Simulation summary

compound	system	theory	remark	result
adsorbed SiHI3 on Si-terminated TaSi2(10-12)	-	optB88-vdW//rev-vdW-DF2	the same calculation in rev-vdW-DF2 missed its lab check	E_ads (negative if bound) -0.77 eV; E_form (ref. HI(g), SiH4(g), H2(g)) -2.84 eV
gaseous AlCl3(NH3)	name: amminetrichloroaluminium	binary-encounter-Bethe (BEB) theory on Hartree-Fock orbitals with an ωB97M-V threshold	not checked against measurements	maximum total EI cross section 14.6 Å²; electron energy at which the ionization cross section peaks 70 eV